First-principles data

CO on Ru(0001); r²SCAN+rVV10//rev-vdW-DF2 (remark: the same calculation in rev-vdW-DF2 missed its lab check); E_ads (negative if bound) -2.22 eV; ΔE_form with CH4, H2O and H2 gases as the energy reference 0.85 eV